Q: What does r2SCAN+rVV10 give for hexagonal Ag3AlB8 [P6/mmm]?
A: The formation enthalpy is 0.33 eV/atom.

Q: What does r²SCAN give for orthorhombic Ca2Al3 [Immm]?
A: The formation enthalpy is -0.26 eV/atom.